- ⅓ CN + ⅓ F + ⅓ P on the C face of 3C-SiC(111): HSE06 depth of the valence band maximum below the vacuum level 9.96 eV, E_vac − E_CBM 7.74 eV
- ⅔ H + ⅓ I on Si(111) at −3% strain: VASP (HSE06) depth of the valence band maximum below the vacuum level 5.04 eV, E_vac − E_CBM 4.24 eV
- diamond (111) with mixed Cl/F/H termination (1/3 ML each) under +1% strain: VASP (HSE06) depth of the valence band maximum below the vacuum level 6.79 eV, E_vac − E_CBM 1.54 eV
- C-terminated 3C-SiC(111) surface functionalized with a 1:1:1 CN/F/P monolayer at a strain of −1.5%: HSE06 depth of the valence band maximum below the vacuum level 9.91 eV, E_vac − E_CBM 7.77 eV
- 1:1:1 H/I/OLi-terminated 3C-SiC(111) (Si face, −0.5% strain): our DFT code (r2SCAN) depth of the valence band maximum below the vacuum level 4.93 eV
- ⅓ CF3 + ⅓ CH3 + ⅓ CN on Ge(111): HSE06 depth of the valence band maximum below the vacuum level 6.53 eV
- ⅔ F + ⅓ SH on Si(111): HSE06 depth of the valence band maximum below the vacuum level 6.27 eV, E_vac − E_CBM 5.14 eV
- CH₃-grafted silicon (111) with an applied strain of +0.5%: our DFT code (r2SCAN) depth of the valence band maximum below the vacuum level 3.85 eV, E_vac − E_CBM 3.12 eV
- ⅔ H + ⅓ NH2 on diamond (111) at +3% strain: our DFT code (r2SCAN) depth of the valence band maximum below the vacuum level 3.55 eV, E_vac − E_CBM -0.642 eV
- CN-terminated Si-face 3C-SiC(111) under −2.3% strain: our DFT code (r2SCAN) depth of the valence band maximum below the vacuum level 10.7 eV, E_vac − E_CBM 9.17 eV
- zinc-blende SiC(111) with 66.7% F and 33.3% Cl coverage on the Si face: our DFT code (r2SCAN) depth of the valence band maximum below the vacuum level 7.79 eV
- 3C-SiC(111) Si face with a mixed CN/As (2:1) termination at a strain of −0.5%: HSE06 depth of the valence band maximum below the vacuum level 10.3 eV, E_vac − E_CBM 8.10 eV